Computed values

At the r²SCAN level, an In atom (bonded to 5 O and 1 H; to 5 O without the defect; 1.82 Å from the defect) at an O vacancy holding two H (charge 0; as two H on metals; the missing O was bonded to 4 In; nearest metals In at 2.1 Å, In at 2.2 Å, In at 2.2 Å, In at 2.3 Å and Zn at 3.5 Å) in amorphous In-Zn mixed oxide with a molar In-to-Zn ratio of 1:1 (remark: such values missed their lab check, which had only other elements; a learned potential made the glass) shows a ¹¹⁵In nuclear quadrupole coupling constant (C_Q) of 225 MHz and an asymmetry η$_Q$ of the quadrupole coupling tensor of 0.35.

At the r²SCAN with semicore states level, the 12 In atoms in In-Ga-Zn oxide (amorphous, 1:4:1 metal atomic ratio) (undefected host, quenched structure no. 1) (remark: such values missed their lab check, which had only other elements; a learned potential made the glass) shows a mean abs(C_Q) of In-115 over all sites of 234 MHz, a mean absolute value of C_Q (e²qQ/h) for ¹¹⁵In in the 7 InO5 polyhedra of 240 MHz and a mean absolute value of C_Q (e²qQ/h) for ¹¹⁵In in the 5 InO6 polyhedra of 225 MHz.